DFT results

1. amorphous In-Ga mixed oxide with a molar In-to-Ga ratio of 1:1, O atom (neighbours Ga at 1.82 Å (which has 4 O), Ga at 2.05 Å (5 O), In at 2.19 Å (5 O); 2.48 Å from the defect) at an O vacancy with one H 3.3 Å away (charge -1; as H on metal; the missing O was bonded to 1 In and 2 Ga; the metals nearest to the vacant site are In at 1.5 Å, Ga at 1.7 Å, Ga at 2.7 Å, Ga at 3.5 Å and In at 3.7 Å): r2SCAN (remark: not checked against measurements; a learned potential made the glass; metals trap two of the electrons, and in HSE06 such forms are almost never as stable as charge +1; without the cell's charged background, about 0.2 eV higher per unit of positive charge; with the core hole its sign may differ) O 1s binding energy shift without final-state effects, relative to the O average in the defect-free film -0.51 eV, O 1s BE shift (initial state only, same atom, defective minus pristine) -0.78 eV
2. tetragonal (P42/nmc) Hf0.5Zr0.5O2 with La on 9.38% of the cation sites and P on 9.38% of the cation sites, stress-free, one quasi-random Hf13Zr13La3P3O64 cell: r2SCAN+rVV10 (remark: the tetragonal cell is distorted, and is tetragonal only on average) Q_Bader(La), mean 2.17 e, Q_Bader(Hf), mean 2.73 e, Q_Bader(Zr), mean 2.69 e, Q_Bader(P), mean 3.87 e, Q_Bader(O), mean -1.38 e
3. SiBr2CH3* → CH3* + SiBr2* on W(110): harmonic transition-state theory on rev-vdW-DF2 (remark: this method missed its lab check on barriers; the barrier may be far too high, as the path may not begin at the reactant's lowest pose; only an estimate, as no saddle converged; a reactant or product has no intact minimum; further bonds break past the saddle) log10 of the forward rate coefficient in s⁻¹ at 200 °C -4.5, log10 of the forward rate coefficient in s⁻¹ at 300 °C -1.4, log10 of the forward rate coefficient in s⁻¹ at 400 °C 0.7
4. amorphous indium gallium zinc oxide with an atomic ratio of In:Ga:Zn = 2:3:1, Ga atom (bonded to 4 O; 3.37 Å from the defect) at an O vacancy with one H 3.9 Å away (charge -1; as H on metal; the missing O was bonded to 1 In, 2 Ga and 1 Zn; the metals nearest to the vacant site are Zn at 1.5 Å, Ga at 1.8 Å, Ga at 2.1 Å, Zn at 2.6 Å and In at 3.6 Å): HSE06 on r2SCAN geometries (remark: such values missed their lab check; a learned potential made the glass; metals trap two of the electrons, and in HSE06 such forms are almost never as stable as charge +1) ⁷¹Ga QCC (C_Q) -15.1 MHz
5. the aqueous equilibrium [Ge(OH)5]⁻ + C6H6O3 ⇌ [Ge(C6H5O3)(OH)4]⁻ + H2O, ligand, in any protonation state: maltolate: ωB97M-V/C-PCM//B3LYP-D4 with no outer waters (remark: not checked against measurements, and ωB97M-V/SMD's mean absolute error on binding constants is 9.3 log units) logarithm of the equilibrium constant (log_10 K) at 25 °C 1.6
6. SiC (P63mc), phosphorus on the carbon sublattice at the C core of a basal 90° Shockley partial, 4H polytype, Burgers vector 1/3⟨1-100⟩, line along ⟨11-20⟩, glide plane (0001), core structure: glide set, with the double-period reconstruction, one defect per 12.3 Å of line: r2SCAN (remark: this method missed its lab check in Si) Eb to the dislocation (q = +1, Eb > 0 attractive) 1.77 eV
7. amorphous Ga-Zn oxide (Ga:Zn = 1:2), O atom (neighbours Ga at 1.86 Å (which has 4 O), Ga at 1.89 Å (3 O), Zn at 1.91 Å (3 O); 2.85 Å from the defect) at an O vacancy with one H 3.8 Å away (charge -1; as H on metal; the missing O was bonded to 2 Ga and 1 Zn; the metals nearest to the vacant site are Zn at 1.7 Å, Ga at 1.8 Å, Zn at 2.1 Å, Zn at 2.4 Å and Zn at 2.8 Å): HSE06 ΔSCF on r2SCAN geometries (remark: not checked against measurements; a learned potential made the glass; metals trap two of the electrons, and in HSE06 such forms are almost never as stable as charge +1; without the cell's charged background, about 0.2 eV higher per unit of positive charge) oxygen 1s core-level binding energy minus its mean value in the film without defects 0.05 eV
8. amorphous indium gallium zinc oxide with an atomic ratio of In:Ga:Zn = 1:3:6, O atom (bonded to 1 Ga and 3 Zn; 2.83 Å from the defect) at an O vacancy (charge +2; the missing O was bonded to 1 Ga and 2 Zn; nearest metals Zn at 2.3 Å, Zn at 2.4 Å, Ga at 2.5 Å, Zn at 2.9 Å and Ga at 3.0 Å): r2SCAN (remark: such values missed their lab check; a learned potential made the glass) ¹⁷O quadrupole coupling C_Q (eQV_zz/h) -2.58 MHz, quadrupole asymmetry parameter η 0.86